Calculated properties

Calculations on WMo2Se2Te4 (space group P-6m2) (-3% biaxial strain in the (0001) plane) with LDA yield a mean atomic volume of 22 Å³ per atom.

With r2SCAN, we obtain for monoclinic Pt2 Ru4 Ta1 W1 (space group C2/m) a formation enthalpy of -0.3 eV per atom.

Measurements on SiO2 (P3221) find a bulk modulus of 38 GPa (quartz, 300 K). Calculations on α-quartz SiO2 (space group P3221) with PBEsol yield a compression modulus of 29 GPa.

Calculations on monoclinic S5 Sc8 Se7 (space group C2) with LDA yield a harmonic mean of the directional hole effective masses of 0.332 m₀.